First-principles data

According to r2SCAN, the (001) facet of YSeO3F (P21/m) (top layer YF, then 2 O, from the bulk band edges) has a VBM depth below vacuum of 6.00 eV.
At the r2SCAN+rVV10 level, the (110) facet of Cd2HgMgSe4 (I-42m) (top layer Cd2Se2, then MgHgSe2, from the bulk band edges) shows a VBM depth below vacuum of 6.04 eV.
At the HSE06 level, the (10-14) facet of rhombohedral FeF3 (top layer F, then FeF, from the bulk band edges) shows a VBM depth below vacuum of 12.27 eV.
According to r2SCAN+rVV10, the (110) facet of Ga4Sb3As (P-43m) (top layer Ga2Sb2, then Ga2SbAs, from the bulk band edges) has a VBM depth below vacuum of 4.74 eV.
According to HSE06, the (100) facet of Mo3MgS4 (P-1) (top layer Mg, then S, from the bulk band edges) has a VBM depth below vacuum of 5.06 eV.
According to r2SCAN+U, the (100) facet of W3Ba2O10 (C2/m) (top layer a half-occupied layer of O, then O, from the bulk band edges) has a VBM depth below vacuum of 4.59 eV.
At the r2SCAN level, the (001) facet of scheelite-type LaAsO4 (top layer 2 O, then LaAs, from the bulk band edges) shows a VBM depth below vacuum of 7.45 eV.
At the r2SCAN level, the (010) facet of InLa3O6 (Cmc21) (top layer 2 O, then O and 3 La, from the bulk band edges) shows a VBM depth below vacuum of 6.14 eV.
At the HSE06 level, the (11-1) facet of Ca2O2F2 (C2/m) (top layer F, then O, from the bulk band edges) shows a VBM depth below vacuum of 6.31 eV.
According to HSE06, the (10-11) facet of YKO2 (R-3m) (top layer a half-occupied layer of K, then O, from the bulk band edges) has a VBM depth below vacuum of 4.48 eV.
At the r2SCAN+rVV10 level, the (100) facet of tetragonal Rb2TeI6 (top layer I, then I and Rb2TeI2, from the bulk band edges) shows a VBM depth below vacuum of 6.17 eV.
According to r2SCAN+rVV10, the (010) facet of Sn2BaS5 (Pccn) (top layer S, then Sn, from the bulk band edges) has a VBM depth below vacuum of 6.41 eV.
According to r2SCAN, the (510) facet of Ti2CuO5 (C2/c) (top layer 3 O (out of Ti2O4), then 2 Cu, O, Ti2O2 (out of Ti2O4) and Ti2O4, from the bulk band edges) has a VBM depth below vacuum of 6.64 eV.
According to HSE06, the (101) facet of InAg2BS4 (I-4) (top layer Ag, then S, from the bulk band edges) has a VBM depth below vacuum of 6.07 eV.
According to r2SCAN+rVV10, the (010) surface of GeO (Pca21) (ending in Ge over O, from the bulk band edges) has a VBM depth below vacuum of 5.15 eV.
At the r2SCAN level, the (001) facet of RuYO3 (Pnma) (top layer 2 O, then O, from the bulk band edges) shows a VBM depth below vacuum of 4.39 eV.
According to HSE06, the (10-1) facet of RuSrF6 (P-1) (top layer F, then F and F, from the bulk band edges) has a VBM depth below vacuum of 8.39 eV.
At the r2SCAN+rVV10 level, the (01-1) surface of C10H12CdN4O4 (P-1) (ending in H over H (out of CONH), C, H, CO (out of C3O), O (out of CONH), H, Cd and N, from the bulk band edges) shows a VBM depth below vacuum of 5.90 eV.
According to r2SCAN+rVV10, the (101) facet of Bi2Se3 (P21/m) (top layer Bi2Se3, then Bi2Se3, from the bulk band edges) has a VBM depth below vacuum of 5.30 eV.
According to r2SCAN+U, the (110) facet of CoNiCaF6 (P42nm) (top layer 2 F, then F, from the bulk band edges) has a VBM depth below vacuum of 7.35 eV.
At the r2SCAN level, the (10-10) facet of hexagonal TiBaO3 (P63/mmc) (top layer a half-occupied layer of Ba2Ti2, then O, from the bulk band edges) shows a VBM depth below vacuum of 3.53 eV.
At the HSE06 level, the (100) facet of normal spinel TiMg2O4 (top layer a half-occupied layer of Mg2O4, then Ti, from the bulk band edges) shows a VBM depth below vacuum of 10.08 eV.
At the r2SCAN level, the (110) surface of GaRuSbO6 (P42nm) (ending in 3 O over Ga2Ru2Sb2O6, from the bulk band edges) shows a VBM depth below vacuum of 6.53 eV.
At the HSE06 level, the (010) facet of Sr2SnO8H8 (P21/c) (top layer H, then O, from the bulk band edges) shows a VBM depth below vacuum of 6.84 eV.
At the HSE06 level, the (110) facet of skutterudite IrP3 (top layer P, then 2 P, from the bulk band edges) shows a VBM depth below vacuum of 4.64 eV.
According to r2SCAN, the (100) facet of InCuSr2O3S (P4/nmm) (top layer InCuSr2O3S, then InCuSr2O3S, from the bulk band edges) has a VBM depth below vacuum of 3.38 eV.
At the HSE06 level, the (100) facet of ZnC4N2S4O8F12 (P21/c) (top layer F, then F, from the bulk band edges) shows a VBM depth below vacuum of 9.33 eV.
According to r2SCAN, the (10-1) facet of titanite-type CaGe2O5 (C2/c) (top layer a half-occupied layer of GeO2, then O, from the bulk band edges) has a VBM depth below vacuum of 7.12 eV.
At the r2SCAN level, the (100) facet of MgCuLaS3 (P21/m) (top layer S, then Mg, from the bulk band edges) shows a VBM depth below vacuum of 5.52 eV.
At the HSE06 level, the (0001) facet of h-BN (top layer BN, then BN, from the bulk band edges) shows a VBM depth below vacuum of 6.61 eV.
According to HSE06, the (01-12) facet of NASICON-type CaZr4P6O24 (top layer P, then O, from the bulk band edges) has a VBM depth below vacuum of 9.68 eV.
At the r2SCAN+rVV10 level, the (010) surface of Cs2Te2 (Pbam) (ending in Cs over Te, from the bulk band edges) shows a VBM depth below vacuum of 2.97 eV.